According to HSEsol, Ti replacing Ga in wurtzite gallium nitride (P6_3mc, no. 186) (in its lowest form at each charge) (remark: not checked against measurements) has a lowest principal value of the elastic dipole tensor for q = +1, E_F = E_VBM (positive = expansive) of -1.0 eV, an intermediate principal value of the elastic dipole tensor (positive = expansive) for charge state +1, Fermi level at the VBM of 3.9 eV and a largest principal value of the elastic dipole tensor in charge state +1 with the Fermi level at the VBM (positive for lattice expansion) of 3.9 eV.
According to scalar-relativistic LDA, an isolated system of one neutral germanium atom and one neutral tantalum atom (lowest electronic state found, relative to the separate atoms) (remark: not checked against measurements; lacks spin-orbit coupling, which matters here) has an interaction energy ΔE_int at 1.6 Å of 8.524 eV, an interaction energy ΔE_int at 1.8 Å of 0.352 eV, an interaction energy ΔE_int at 2 Å of -3.011 eV and an interaction energy ΔE_int at 2.2 Å of -4.058 eV.
According to r2SCAN molecular dynamics, the recoil ejection of Cl from the surface of clean Ru(0001) + 4.0 Cl/nm² (kick along the outward normal to the Cl atom, which has 3 Cl-Ru bonds to the surface and is outermost, 0.76 nm² cell at 0 K, one trajectory after a recoil of 4.087 eV) has an atomic-sphere magnetic moment of the Cl at t = 12.94 fs of 0.00 Bohr magnetons, an atomic-sphere magnetic moment of the Cl at t = 24.23 fs of 0.00 Bohr magnetons, an atomic-sphere magnetic moment of the Cl at t = 40.61 fs of 0.00 Bohr magnetons, an atomic-sphere magnetic moment of the Cl at t = 61.39 fs of 0.00 Bohr magnetons and an atomic-sphere magnetic moment of the Cl at t = 82.69 fs of 0.34 Bohr magnetons.
At the LC-ωPBE-D3(BJ)/SMD//B3LYP-D4 level, the aqueous cleavage of the Si-Ge bond of SiHF2-GeH3 (a cluster model of SiGe) by F⁻ (3 further explicit waters, etchant at 1 mol/L, associative path) (remark: this method missed its lab check; the change with temperature is unreliable; ωB97M-V's barriers for Ge and SiGe are far above those from measured etch rates) shows a log10 of the per-bond transition state theory rate in s⁻¹ at 80 °C in 1 M etchant of 2.5.
According to r2SCAN+rVV10, the reaction Si-H* + SiH3(NSi2H6) → Si-NSi2H6* + SiH4 on 2×1-reconstructed Si(100) with both atoms of each dimer terminated by one H apiece (1.18 nm² cell) (remark: the saddle covers only part of the step) has a Si–N separation at the saddle point for the bond that forms of 2.12 Å, a Si–H separation at the saddle point for the bond that forms of 2.01 Å, a d_TS(Si–H) of the bond cleaved in the reaction of 1.58 Å and a lower bound on the magnitude of the imaginary vibrational frequency at the transition state of 93 cm-1.
According to BEEF-vdW on rescaled rev-vdW-DF2 geometries, W-substituted Ti(0001) (one host atom replaced in the top layer) (remark: the same calculation in rev-vdW-DF2 missed its lab check on pure metals; magnetic, but relaxed without spin) has an E_f(W_Ti) with respect to solid W and Ti of 0.65 eV.
At the DD-PBE0 on HSE06 geometries level, F replacing C in 4H-silicon carbide (4H polytype, charge +2, spin 1/2, on the quasi-cubic site of C, about Cs symmetry, nucleus: C with 4 Si at 1.87 to 1.89 Å, 4.55 Å from the atom with the most spin, mean of 2 alike) (remark: this charge is never the stable one) shows a ¹³C isotropic hyperfine parameter a_iso of 17.7 MHz, a ¹³C anisotropic hyperfine parameter b (A∥ = a + 2b) of 0.55 MHz and a site spin magnetisation (Voronoi-cell integration) of 0.009 electrons.
At the r2SCAN+SOC level, La3HfBi5 (P6_3/mcm, no. 193) (r2SCAN structure) (remark: without dispersion, so weakly bound layers or chains may lie too far apart) shows a G/A (ballistic) across (0001) of 0.290 ×10¹⁵ S/m², a G/A (ballistic) across (10-10) of 0.0915 ×10¹⁵ S/m², a G/A (ballistic) across (11-20) of 0.0922 ×10¹⁵ S/m² and a G/A (ballistic) across (10-11) of 0.250 ×10¹⁵ S/m².
According to ωB97X-D3(BJ), gaseous SiCl(OEt)⁻ (doublet, anion of: chloro(ethoxo)silicon) has a ZPE correction of 1.944 eV.
At the r2SCAN meta-GGA level, an O atom (bonded to 2 Ga and 1 Zn; 3.25 Å from the defect) at an O vacancy holding one H (charge -1; as H on metal; the missing O was bonded to 1 In, 1 Ga and 1 Zn; nearest metals Zn at 1.5 Å, Ga at 2.0 Å, In at 2.8 Å, In at 3.2 Å and Ga at 3.3 Å) in a-InGaZnO4 (cooling rate 270 K/ps) (remark: such values missed their lab check; a learned potential made the glass; it may ionize in a larger cell; metals trap two of the electrons, and in HSE06 such forms are almost never as stable as charge +1) shows an oxygen-17 quadrupolar coupling C_Q of 5.41 MHz and an electric-field-gradient (EFG) asymmetry η of 0.78.
At the r2SCAN meta-GGA level, C at the Σ9 (114)[1-10] symmetric tilt grain boundary in fcc Ir (one solute atom per 1.25 nm²) (remark: this method missed its lab check) shows a segregation energy at the most stable site, relative to an interstitial site in bulk Ir (negative = favorable segregation) of -1.83 eV.
At the r2SCAN + Landauer transport level, the H impurity in a Σ3(110) twist boundary of BCC Mo (interstitial, 2.37 solute atoms per nm²) (remark: this method missed its lab check on pure metals' clean boundaries; may not be converged) shows a segregation-induced change in GB specific resistance of 0.038 fΩ m², a specific resistance of 0.798 fΩ m², a mean reflection coefficient for electrons of 48.0 % and an area-normalized Landauer conductance of 0.6015 ×10¹⁵ S/m².
According to ωB97X-D3(BJ), gaseous Ru(allyl)2(CO)2⁺ (doublet, cation of: bis(allyl)dicarbonylruthenium) has a shortest centre–ligand Ru–C bond distance of 1.928 Å, a longest Ru–C distance from the central atom to a ligand of 2.268 Å, a C–Ru–C valence angle of 90 deg, a smallest C-Ru-allyl angle of 101 degrees, a largest C-Ru-allyl angle of 115 degrees and an allyl-Ru-allyl angle of 132 degrees.
According to HSE06 hybrid DFT, oxygen vacancy near the a-HfO2/a-In2O3 interface (2.0 Å into the amorphous HfO2 from interface 1, total charge +2, reaction: H in the O vacancy + H on a nearby anion → the vacancy + H2) (remark: one path at one site in one model; the H2 is bound to the site; not checked against measurements) has an energy barrier from the initial state to the transition state of 1.03 eV.
According to transition-state theory on HSE06-D3(BJ)//r2SCAN+rVV10, MoCl5 adsorbed on a full inhibitor layer of (dimethylamino)trimethylsilane (bound by SiMe3(NMe2) → SiC3H9* + C2H6N*; 0.7 per nm²) on dehydrated surface of amorphous SiO2 bearing strained, exposed Si centers and 1.4 free OH groups per square nanometer (1.45 nm² cell) (remark: not checked against measurements; one patch of a glass that a learned potential made; the slab has a lower form; with estimated vibrations) has a molecular desorption activation energy from the local Arrhenius slope at 400 °C of 0.85 eV, a log10 of the rate constant for non-dissociative desorption in s⁻¹ at 250 °C of 8.3, a log10 of the rate constant for non-dissociative desorption in s⁻¹ at 400 °C of 10.2 and a log10 of the rate constant for non-dissociative desorption in s⁻¹ at 550 °C of 11.3.
At the HSE06 ΔSCF on r2SCAN geometries level, a defect pair of O replacing N and the H interstitial in 2H-aluminum nitride (charge 0, atom: N with 4 Al at 1.85 to 1.91 Å, 2.3 Å from the defect) (remark: such values missed their lab check) shows a N 1s core-level binding energy shift from the defect-free crystal of -0.34 eV.
According to r2SCAN meta-GGA, polar orthorhombic (Pca21) Hf0.5Zr0.5O2 with La on 12.5% of the cation sites, Ce on 6.25% of the cation sites and compensating vacancies on 3.12% of the O sites (stress-free, one quasi-random Hf13Zr13La4Ce2O62 cell) (remark: not checked against measurements; the polar phase is strongly distorted) has a unit-cell edge length a of 5.295 Å, a lattice constant b of 5.181 Å and a c lattice parameter of 5.186 Å.
According to transition-state theory on ωB97M(2)//PBE0-D3(BJ), the gas-phase reaction Hf(OMe)3(OtBu) → Hf(OH)(OMe)3 + Me2C=CH2 (remark: not checked against measurements) has a log10(k∞/s⁻¹) at 200 °C of -14.9, a log10(k∞/s⁻¹) at 300 °C of -9.8 and a log10(k∞/s⁻¹) at 400 °C of -6.3.
According to transition-state theory with Eckart tunneling on ωB97M-V//ωB97X-D3(BJ), the gas-phase reaction Al(CH3CH(CH3)O)(CH3)2 + Si(OOH)(OSiH3)3 → Al(OOSi(OSiH3)3)(CH3CH(CH3)O)(CH3) + CH4 (second reactant: a molecular model of a hydroperoxide; surface modeled: silica) (remark: not checked against measurements; another of the model's groups binds in the highest saddle, which may lie too low; overstated, as the saddle lies below the reactants) has a log10 of the per-collision reaction probability at 100 °C in the high-pressure limit of -6.7, a log10 of the per-collision reaction probability at 200 °C in the high-pressure limit of -7.4, a log10 of the per-collision reaction probability at 300 °C in the high-pressure limit of -7.7 and a log10 of the per-collision reaction probability at 400 °C in the high-pressure limit of -8.0.
At the r2SCAN+rVV10 level, the clean Ag(100) surface after uptake of 18.1 Br atoms/nm² (1.33 nm² cell) (remark: a rebuilt layer, which a real surface needn't reach; this method missed its lab check on level shifts) shows a φ of 6.20 eV and a modification-induced work function change, ΔΦ of 1.92 eV.
At the r2SCAN meta-GGA level, an O atom (bonded to 4 In; to 3 In without the defect; 3.78 Å from the defect) at an O vacancy (charge +2; the missing O was bonded to 4 In; nearest metals In at 2.2 Å, In at 2.3 Å, In at 2.3 Å, In at 2.7 Å and In at 3.6 Å) in amorphous In2O3 (remark: such values missed their lab check; a learned potential made the glass; includes a lasting rearrangement of the glass) shows an oxygen-17 quadrupolar coupling C_Q of 2.22 MHz and an electric-field-gradient (EFG) asymmetry η of 0.80.
At the r2SCAN meta-GGA level, an In atom (with a share of the trapped electrons; neighbours O at 2.04, 2.17, 2.28 and 2.33 Å; nearest metal In at 2.77 Å; 4.16 Å from the defect) at interstitial H (charge -1; as a hydroxyl; nearest metals Ga at 2.5 Å, Zn at 2.7 Å, In at 2.8 Å, Ga at 3.4 Å and Zn at 3.6 Å) in a-In–Ga–Zn–O with cation ratio In:Ga:Zn = 1:1:4 (remark: such values missed their lab check, which had only other elements; a learned potential made the glass; metals trap two of the electrons, and in HSE06 such forms are almost never as stable as charge +1; includes a lasting rearrangement of the glass) shows a quadrupole coupling constant C_Q of ¹¹⁵In of -308 MHz and an electric-field-gradient (EFG) asymmetry η of 0.19.
At the r2SCAN meta-GGA level, Si-doped tetragonal ZrO2 (P42/nmc) with 6.25% of the cation sites substituted (clamped to the polar phase's (111) plane at -3% biaxial strain, in its own lowest orientation, one quasi-random Zr30Si2O64 cell) (remark: the same calculation in r2SCAN+rVV10 missed its lab check; the tetragonal cell is distorted, and is tetragonal only on average) shows a direction-averaged clamped-strain static permittivity of 30.6, a static ε^S_33 in the film frame, fourfold axis at ~55° to the film normal of 31.2, a minimum principal static dielectric constant (clamped, constant strain) of 19.2, an intermediate principal static κ at fixed strain of 34.0 and a largest principal low-frequency dielectric constant, clamped (fixed strain) of 38.4.
At the ωB97X-D3(BJ) level, gaseous SiH2ClBr (name: bromochlorosilane) shows a central atom–ligand distance d(Si–H) of 1.472 Å, a R_Si–Cl of 2.039 Å, a R_Si–Br of 2.199 Å, a Br–Si–Cl valence angle of 110 deg, a Br–Si–H valence angle of 109 deg and a Cl–Si–H valence angle of 109 deg.